First-principles data

According to r²SCAN, cleavage along the (101) plane of HfO2 (hafnium dioxide) (P21/c) (baddeleyite polymorph, lattice parameters a < b < c, monoclinic angle 100°, split between atomic planes spaced by 1.10 Å to give two oxygen-terminated surfaces) (remark: not checked against measurements) has a Griffith work of fracture after relaxation in a 1×1 in-plane cell (both fracture surfaces together) of 3.73 J m-2, a sum of the unrelaxed surface energies of the two cleavage faces (γ1 + γ2) of 5.52 J m-2, an ideal cleavage strength (rigid separation) of 38.4 GPa, a separation δ at maximum traction of 0.51 Å and a rigid separation energy per cut bond of 1.42 eV.